When a free-standing (100) film of 8 cation layers cut from non-polar orthorhombic (Pbcn) HfO2 (indexed on a 4.9 × 5.7 × 5.2 Å cell, bare) is calculated with r2SCAN+rVV10 (remark: not checked against measurements), the longitudinal surface stress along the 5.20 Å edge of the surface cell (negative if compressive) is -3.72 N/m, the diagonal component of the surface stress tensor perpendicular to the 5.20 Å lattice vector (tension taken as positive) is -0.48 N/m and the shear surface stress along the 5.20 Å cell edge (absolute value) is 0.00 N/m.